Simulation summary

When β-brass (CuZn) (Pm-3m) is calculated with DFT-r2SCAN, the mean density of states in a window of roughly ±0.4 eV centred on E_F is 0.246 states/eV per atom.
When a neutral missing Pt atom (v_{Pt}) in Ti2PtNiSi2 (Pmn21, no. 31) (24 atoms per supercell) is calculated with DFT-PBEsol, the mean density of states in a window of roughly ±0.4 eV centred on E_F is 0.587 states/eV per atom.
We ran DFT-r2SCAN on ordered TiGe0.25Si1.75 (C2, no. 5) and found that its mean density of states in a window of roughly ±0.4 eV centred on E_F is 0.346 states/eV per atom.
When Na2In3Sn3 (Pmmm, no. 47) is calculated with DFT-PBE, the mean density of states in a window of roughly ±0.4 eV centred on E_F is 0.477 states/eV per atom.
We ran DFT-PBEsol on a neutral missing Pt atom (v_{Pt}) in ZrPtGe2 (Pmn21, no. 31) (32 atoms per supercell) and found that its mean density of states in a window of roughly ±0.4 eV centred on E_F is 0.383 states/eV per atom.
When Pt (platinum) (Fm-3m, no. 225) is calculated with DFT (LDA) (remark: doubtful), the mean density of states in a window of roughly ±0.4 eV centred on E_F is 1.543 states/eV per atom.
When Re2N (P63/mmc) is calculated with DFT-PBE, the mean density of states in a window of roughly ±0.4 eV centred on E_F is 0.379 states/eV per atom.
When Pt3Pd3GeSi2 (Amm2, no. 38) is calculated with DFT-r2SCAN, the mean density of states in a window of roughly ±0.4 eV centred on E_F is 0.206 states/eV per atom.
When Pt incorporated on the Pd sublattice (Pt_{Pd}) in Fe3CoPdNi (Amm2, no. 38) (dopant: Pt, 16.7%) is calculated with DFT-r2SCAN (remark: doubtful: it relaxed to a cell whose proportions differ from the given one's by over 8%), the mean density of states in a window of roughly ±0.4 eV centred on E_F is 0.748 states/eV per atom, the spin polarization P close to the Fermi level is -66.41 %, the total spin magnetic moment of the cell is 71.41 μB and the largest local magnetic moment (spin contribution) is 3.167 μB.
When Nb incorporated on the W sublattice (Nb_{W}) in HfWO4 (P-1, no. 2) (dopant: Nb, 16.7%) is calculated with DFT-r2SCAN, the mean density of states in a window of roughly ±0.4 eV centred on E_F is 0.443 states/eV per atom.
We ran WC on a neutral C interstitial in ReRuB4 (P-6m2) (24-atom cell) and found that its mean density of states in a window of roughly ±0.4 eV centred on E_F is 0.237 states/eV per atom.
We ran SCAN on HfTaSi (Pnma) and found that its mean density of states in a window of roughly ±0.4 eV centred on E_F is 0.465 states/eV per atom.
When Nb2GaC MAX phase (P63/mmc) is calculated with DFT (LDA), the mean density of states in a window of roughly ±0.4 eV centred on E_F is 0.415 states/eV per atom.
When wilkmanite (trinickel tetraselenide) is calculated with DFT-r2SCAN, the mean density of states in a window of roughly ±0.4 eV centred on E_F is 0.603 states/eV per atom.
When B20 AuBe is calculated with DFT-r2SCAN, the mean density of states in a window of roughly ±0.4 eV centred on E_F is 0.223 states/eV per atom.
We ran DFT-PBEsol on Ge incorporated on the Si sublattice (Ge_{Si}) in TaSi2 (tantalum disilicide) (P3212, no. 153) (site fraction 1/18) and found that its mean density of states in a window of roughly ±0.4 eV centred on E_F is 0.310 states/eV per atom.